Within PBEsol, amorphous Al3V (melt-quenched, begun with parallel moments) (remark: a learned potential made the glass) is found to have a mean magnitude of the local magnetic moments of 0.00 μ_B and a maximum absolute atomic magnetic moment of 0.21 μ_B.
Within PBEsol, aluminum atoms randomly occupying cobalt lattice sites in cobalt monoaluminide in Pm-3m (6.1 per 100 lattice sites, or 12% of the Co sites, begun with parallel moments) is found to have an average local moment magnitude of 0.05 μ_B and a largest absolute magnetic moment on any atom of 0.36 μ_B.
Randomly located oxygen interstitial defects (O_i) in dicobalt silicide in Pnma (6.2 per 100 lattice sites, begun with parallel moments) was studied in LDA on PBEsol geometries (remark: any ferromagnetism of this host is weak, and may not be real), where its average local moment magnitude equals 0.26 μ_B and its largest absolute magnetic moment on any atom equals 0.83 μ_B.
Random vacancies on the Si sublattice of vanadium disilicide in P6222 (5.8 per 100 lattice sites, or 9% of the Si sites, begun with parallel moments) was studied in r2SCAN on PBEsol geometries (remark: some moments ended antiparallel, which may not be the lowest order; this functional tends to overestimate metals' moments), where its average local moment magnitude equals 0.04 μ_B and its largest absolute magnetic moment on any atom equals 1.10 μ_B.
Nickel atoms randomly occupying aluminum lattice sites in trinickel aluminide in Pm-3m (12.0 per 100 lattice sites, or 48% of the Al sites, begun with parallel moments) was studied in PBEsol (remark: any ferromagnetism of this host is weak, and may not be real), where its average local moment magnitude equals 0.33 μ_B and its largest absolute magnetic moment on any atom equals 0.61 μ_B.
Within LDA on PBEsol geometries, cobalt atoms randomly occupying silicon lattice sites in cobalt disilicide in Fm-3m (2.9 per 100 lattice sites, or 4% of the Si sites, begun with parallel moments) is found to have an average local moment magnitude of 0.01 μ_B and a largest absolute magnetic moment on any atom of 0.62 μ_B.